DFT results

TaVMoS$_6$ (P3m1) was studied in mBEEF, where its electronic DOS in a window of about ±0.2 eV centered on the Fermi energy equals 0.293 states/eV per atom, its spin polarisation of the electronic states near the Fermi level equals 9.96 % and its largest single-site spin moment (m$_{max}$) equals 1.235 μB. Within r²SCAN+SOC, MgVGe (P4/nmm) (under 2 GPa pressure) is found to have an electronic DOS in a window of about ±0.2 eV centered on the Fermi energy of 0.515 states/eV per atom. ordered Ge$_{0.5}$Si$_{3.5}$C (R3m) (under 2 GPa pressure) was studied in GFN1-xTB (tight binding), where its electronic DOS in a window of about ±0.2 eV centered on the Fermi energy equals 0.069 states/eV per atom. NiAu$_2$CuSn$_2$ (Immm) (+2.25% [001] uniaxial strain) was studied in WC, where its electronic DOS in a window of about ±0.2 eV centered on the Fermi energy equals 0.430 states/eV per atom. TaIr$_3$ (P6$_3$/mmc) (lattice parameters set to TaNi$_3$ values) was studied in r²SCAN+rVV10, where its electronic DOS in a window of about ±0.2 eV centered on the Fermi energy equals 0.244 states/eV per atom. MgPt$_6$Cu (Fm-3m) was studied in r2SCAN meta-GGA (remark: doubtful), where its electronic DOS in a window of about ±0.2 eV centered on the Fermi energy equals 0.770 states/eV per atom. RuSi (ruthenium monosilicide) (Pnma) was studied in r²SCAN-L, where its electronic DOS in a window of about ±0.2 eV centered on the Fermi energy equals 0.706 states/eV per atom and its ΔE relative to the CsCl-type structure equals 24.33 meV/atom. MgHfRuCu (F-43m) was studied in HSE06 hybrid DFT, where its electronic DOS in a window of about ±0.2 eV centered on the Fermi energy equals 0.564 states/eV per atom, its average Fermi velocity equals 5.209 10⁵ m/s, its G$_{Hill}$ equals 42.61 GPa, its aggregate Young's modulus Y (VRH) equals 115.8 GPa, its single-crystal elastic constant C11 equals 169.3 GPa and its single-crystal elastic constant C12 equals 120.8 GPa.